Simulation summary

Task: estimate the DFT-HSE06 result for bromine incorporated on the oxygen sublattice (BrO) in alpha-quartz GeO₂.
Answer: distance from the Br atom to its nearest neighbour, O (charge +3) 1.89 Å, displacement of the Br atom from the lattice site (charge +3) 1.42 Å, distance from the Br atom to its nearest neighbour, Ge (charge +1) 2.23 Å, displacement of the Br atom from the lattice site (charge +1) 0.48 Å, distance from the Br atom to its nearest neighbour, Ge (charge -1) 2.21 Å and displacement of the Br atom from the lattice site (charge -1) 0.54 Å